First-principles data

bare RuAl(110), ordered monolayer of the alkyne C20H38 (R-C≡CH → RCC* + ½ H2, R = octadecyl), 5.32 molecules per nm², 2 per cell | optB88-vdW on rev-vdW-DF2 geometries (remark: this kind of calculation missed its lab check; r2SCAN+rVV10's magnetism here may be an artefact; such changes were mostly too negative; noisy by about 0.05 eV) | WF shift vs. uncoated substrate -1.18 eV
unmodified tantalum (110), ordered monolayer of the alcohol C12H26O (R-OH → RO* + ½ H2, R = dodecyl), 3.72 molecules per nm², 2 per cell | optB88-vdW on rev-vdW-DF2 geometries (remark: this kind of calculation missed its lab check; such changes were mostly too negative; noisy by about 0.05 eV) | WF shift vs. uncoated substrate -2.08 eV
bare tetragonal SrTiO3(001), SrO-ended, ordered monolayer of the amine C8H19N (R-NH2 → RNH2*, R = octyl), 3.3 molecules per nm², 1 per cell | r2SCAN+rVV10 on rev-vdW-DF2 geometries (remark: this kind of calculation missed its lab check; such changes were mostly too negative) | ΔΦ (vacuum level shift, no band bending) 0.29 eV
clean (10$\bar{1}$0) facet of GaN, ordered monolayer of the phosphonic acid C12H11O3P (R-PO(OH)2 → RPO3H* + H*, R = biphenyl-4-yl, H* on a surface anion), 2.43 molecules per nm², 2 per cell | rev-vdW-DF2 (remark: this kind of calculation missed its lab check; such changes were mostly too negative; protons moved, so the layer isn't quite the equation's product) | ΔΦ (vacuum level shift, no band bending) 1.10 eV
clean wurtzite ZnO(10$\bar{1}$0) slab, ordered monolayer of the thiol C7H8S (R-SH → RS* + H*, R = benzyl, H* on a surface anion), 2.98 molecules per nm², 1 per cell | rev-vdW-DF2 (remark: this kind of calculation missed its lab check; such changes were mostly too negative) | ΔΦ (vacuum level shift, no band bending) -1.08 eV
unmodified nickel (111), ordered monolayer of the alcohol C8H18O (R-OH → RO* + ½ H2, R = octyl), 3.85 molecules per nm², 1 per cell | BEEF-vdW on rev-vdW-DF2 geometries (remark: this kind of calculation missed its lab check; such changes were mostly too negative) | WF shift vs. uncoated substrate -1.77 eV
unmodified rhenium (0001), ordered monolayer of the carboxylic acid C13H26O2 (R-COOH → RCOO* + ½ H2, R = dodecyl), 3.81 molecules per nm², 1 per cell | rev-vdW-DF2 (remark: this kind of calculation missed its lab check; such changes were mostly too negative) | WF shift vs. uncoated substrate -1.66 eV
unmodified silver (111), ordered monolayer of the phosphonic acid C12H11O3P (R-PO(OH)2 → RPO3H* + ½ H2, R = biphenyl-4-yl), 3.47 molecules per nm², 1 per cell | BEEF-vdW on rev-vdW-DF2 geometries (remark: this kind of calculation missed its lab check; such changes were mostly too negative) | WF shift vs. uncoated substrate -0.45 eV